First-principles data

| Compound | Space group | System | Functional | Remark | E$_{surf}$ [J/m²] |
|---|---|---|---|---|---|
| ordered Sc$_{2}$In$_{0.5}$Al$_{0.5}$ | P$\bar{6}$m2, hexagonal | (11$\bar{2}$0) facet, 4.9-Å-thick slab | PBEsol | - | 1.3 |
| Hf$_{3}$C$_{2}$ | R$\bar{3}$m, rhombohedral | (11$\bar{2}$0) facet, 4.9-Å-thick slab | HISS | doubtful: it includes the strain energy of another functional's geometry | 3.2 |
| Sc$_{3}$SiSe | P2$_{1}$/m, monoclinic | (100) facet, 14.9-Å-thick slab | PET-MAD-S 1.6 (machine-learned potential) | - | 0.9 |
| Y$_{2}$ZrIr$_{3}$ | P6$_{3}$/mmc, hexagonal | (10$\bar{1}$0) facet, 9.8-Å-thick slab | HSE06 | doubtful: it includes the strain energy of another functional's geometry | 1.9 |